Calculated properties

1. cubic Ta (tantalum) (Im-3m), randomly placed Sb atoms on Ta sites, 12.0 per 100 lattice sites, atoms at rest, averaged over directions: LDA + Kubo-Greenwood on PBEsol geometries residual resistivity 82.0 μΩ cm, residual resistivity per defect concentration 6.8 μΩ cm per % of sites
2. cubic RuAl (ruthenium aluminide) (Pm-3m), randomly placed Rh atoms on Ru sites, 25.0 per 100 lattice sites, or 50% of the Ru sites, atoms at rest, averaged over directions: r2SCAN + Kubo-Greenwood on PBEsol geometries residual resistivity 12.0 μΩ cm, residual resistivity per defect concentration 0.48 μΩ cm per % of sites
3. Ru (P63/mmc), randomly placed Cl atoms on Ru sites, 3.1 per 100 lattice sites, atoms at rest, averaged over directions: r2SCAN + Kubo-Greenwood on PBEsol geometries residual resistivity 27.5 μΩ cm, residual resistivity per defect concentration 8.8 μΩ cm per % of sites
4. cubic Cu (copper) (Fm-3m), randomly placed Zn atoms on Cu sites, 5.8 per 100 lattice sites, atoms at rest, averaged over directions: PBEsol + Kubo-Greenwood residual resistivity 1.2 μΩ cm, residual resistivity per defect concentration 0.21 μΩ cm per % of sites